Computed values

Q: What does PBEsol give for randomly distributed substitutional Cu on Al sites in scandium trialuminide [Pm-3m] (Al-site fraction 16%, overall site fraction 12.0/100)?
A: The typical spacing from one copper atom to the closest other copper atom is 2.88 Å, the typical separation of Cu from its nearest Sc neighbour is 2.85 Å, the typical separation of Cu from its nearest Al neighbour is 2.73 Å, the typical spacing from one scandium atom to the closest other scandium atom is 3.99 Å, the typical separation of Sc from its nearest Al neighbour is 2.82 Å and the typical spacing from one aluminum atom to the closest other aluminum atom is 2.80 Å.